First-principles data

r2SCAN+D3(BJ) run on SiSSe in No. 65 finished: lattice constant a = 8.549 Å, lattice constant b = 9.910 Å, lattice constant c = 3.505 Å
r2SCAN meta-GGA run on CaIr2In7 in No. 139 finished: lattice constant a = 4.588 Å, lattice constant c = 21.64 Å, density = 8.955 g/cm³, mean distance to the nearest neighbour = 2.838 Å, shortest distance between two atoms = 2.709 Å
r2SCAN+D3(BJ) run on ordered HfS0.5Se1.5 in No. 10, Br_S center, 1 out of 4 finished: lattice constant a = 6.205 Å, lattice constant b = 3.718 Å, lattice constant c = 12.88 Å, mean distance from the doped site to its 3 nearest neighbours = 2.811 Å, change in volume per atom = 0.573 %
HSE06 hybrid DFT run on CuGaCl2I2 in No. 1, Br_Cl center (site 1 of 2), 1 out of 12 finished: lattice constant a = 6.357 Å, lattice constant b = 6.412 Å, lattice constant c = 6.619 Å, mean distance from the doped site to its 2 nearest neighbours = 2.436 Å, change in volume per atom = 0.402 %
DFT (PBEsol) run on Ba3Au4, film with its surfaces parallel to the (010) planes, approximately 12 Å thick finished: lattice constant a = 4.355 Å, lattice constant b = 20.82 Å, mean distance to the nearest neighbour = 2.998 Å, height between the outermost atoms = 9.434 Å
r2SCAN meta-GGA run on inverse spinel NiFe2O4 in Imma finished: lattice constant a = 5.935 Å, lattice constant b = 5.955 Å, lattice constant c = 8.347 Å
r2SCAN meta-GGA run on cubic perovskite BZO, Cr_Zr center, with 12.5% chromium finished: lattice constant a = 4.172 Å, mean distance from the doped site to its 6 nearest neighbours = 1.993 Å, change in volume per atom = -2.373 %
r2SCAN meta-GGA run on Ba2Pt6BSb in No. 166 finished: lattice constant a = 6.119 Å, lattice constant c = 18.87 Å
r2SCAN meta-GGA run on CuIrGeS4 in No. 74, Al_Ge center, 1 out of 4 finished: lattice constant a = 6.995 Å, lattice constant b = 7.068 Å, lattice constant c = 9.839 Å, mean distance from the doped site to its 6 nearest neighbours = 2.398 Å, change in volume per atom = -0.135 %
r2SCAN meta-GGA run on K3Ta2NbO9 in No. 65, substitutional vanadium impurity at the Nb site, 1 out of 4 finished: lattice constant a = 5.627 Å, lattice constant b = 16.88 Å, lattice constant c = 3.976 Å, mean distance from the doped site to its 6 nearest neighbours = 1.913 Å, change in volume per atom = -1.064 %
HSE06 hybrid DFT run on indium digermanate in No. 227 finished: lattice constant a = 9.724 Å, density = 7.034 g/cm³, mean distance to the nearest neighbour = 1.942 Å, mean distance from In to its 2 nearest neighbours = 2.105 Å
r2SCAN meta-GGA run on Ti2Fe3Sb2 in No. 160, Bi_Sb center (13-fold site), 1 out of 8 finished: lattice constant a = 4.206 Å, lattice constant c = 20.38 Å, mean distance from the doped site to its 13 nearest neighbours = 2.802 Å, change in volume per atom = 0.865 %